Calculations on S4Te2VW2 (space group P3m1) with rev-vdW-DF2 yield a N(E) within ~0.2 eV of E_F of 0.277 states/eV per atom, a spin polarization near E_F of -27.95 % and a maximum atom-resolved spin moment of 0.636 Bohr magnetons.
With LDA, we obtain for Ge3Ta2Zr2 (space group C2/m) a N(E) within ~0.2 eV of E_F of 0.431 states/eV per atom.
Calculations on ReS6V2 (space group Cm) with r2SCAN+rVV10 yield a N(E) within ~0.2 eV of E_F of 0.409 states/eV per atom.
With HISS, we obtain for AsHfPZr (space group P-6m2) a N(E) within ~0.2 eV of E_F of 0.199 states/eV per atom.
Calculations on Al3Co4Nb (space group I4/mmm) (+2% biaxial strain parallel to (001), zero out-of-plane strain) with PBEsol yield a N(E) within ~0.2 eV of E_F of 0.426 states/eV per atom, a spin polarization near E_F of 56.80 %, a maximum atom-resolved spin moment of 0.589 Bohr magnetons, an energy difference ΔE with respect to the unstrained lattice of 12.16 meV/atom and a mean in-plane stress (negative in compression) of 8.152 GPa.
Calculations on Sc2AsTe (space group P63/mmc) with PBEsol+SOC yield a N(E) within ~0.2 eV of E_F of 0.524 states/eV per atom.
With HSE06, we obtain for BaH4Ti (space group R-3m) a N(E) within ~0.2 eV of E_F of 0.288 states/eV per atom, a polycrystalline shear modulus in the Voigt-Reuss-Hill approximation of 33.26 GPa, an aggregate Young's modulus Y (VRH) of 84.35 GPa, a single-crystal elastic constant C11 of 80.86 GPa, a single-crystal elastic constant C12 of 32.91 GPa and a single-crystal elastic constant C13 of 46.83 GPa.
Calculations on Au3Cu4Si (space group P4/mmm) with TM yield a N(E) within ~0.2 eV of E_F of 0.302 states/eV per atom.
With HSE06, we obtain for CCoLa2Li (space group P4/mmm) a N(E) within ~0.2 eV of E_F of 0.368 states/eV per atom, a polycrystalline shear modulus in the Voigt-Reuss-Hill approximation of 40.77 GPa, an aggregate Young's modulus Y (VRH) of 104.4 GPa, a single-crystal elastic constant C11 of 163.3 GPa, a single-crystal elastic constant C12 of 27.01 GPa and a single-crystal elastic constant C13 of 20.76 GPa.
Calculations on Ag5Ta (space group P-62m) with r2SCAN yield a N(E) within ~0.2 eV of E_F of 0.389 states/eV per atom.
With LAK, we obtain for Ag2As2Ba (space group I4/mmm) (P = 4 GPa) a N(E) within ~0.2 eV of E_F of 0.302 states/eV per atom.
With PBEsol+SOC, we obtain for ScFeC2 (space group Amm2) a N(E) within ~0.2 eV of E_F of 0.558 states/eV per atom, a maximum atom-resolved spin moment of 0.825 Bohr magnetons and a highest atom-resolved orbital moment m_L in absolute value of 0.024 Bohr magnetons.
With r2SCAN, we obtain for B2Ni2Y (space group Fddd) (+2% [001] uniaxial strain, lateral dimensions fixed) a N(E) within ~0.2 eV of E_F of 0.552 states/eV per atom, an energy difference ΔE with respect to the unstrained lattice of 3.584 meV/atom and a uniaxial normal stress (compression negative) of 4.326 GPa.
With PBEsol, we obtain for Ta2VFe3 (space group R-3m) (spins parallel) a N(E) within ~0.2 eV of E_F of 1.298 states/eV per atom, a spin polarization near E_F of -12.50 % and a maximum atom-resolved spin moment of 0.759 Bohr magnetons.
With TPSS, we obtain for Al3PtY4 (space group Pmm2) (-1.5% (010) biaxial strain) a N(E) within ~0.2 eV of E_F of 0.830 states/eV per atom.
Calculations on CoPd5Si3 (space group I-4m2) with HSE06 yield a N(E) within ~0.2 eV of E_F of 0.207 states/eV per atom.